P42/nmc ZrO2(100) on F-43m ZnS(100) / r²SCAN+rVV10 / ideal work of separation (W_sep) 1.09 J m-2 / shortest nearest-neighbour distance across the interface 1.94 angstrom / potential step due to the interface dipole -1.18 eV
GaAs/Al0.3125Ga0.6875As0.3125P0.6875 on GaAs(001) / HSE06 with spin–orbit coupling / conduction band offset (Al0.3125Ga0.6875As0.3125P0.6875 relative to GaAs) 0.121 eV / valence band offset (GaAs relative to Al0.3125Ga0.6875As0.3125P0.6875) 0.368 eV / computed Eg(GaAs) 1.30 eV / computed Eg(Al0.3125Ga0.6875As0.3125P0.6875) 1.79 eV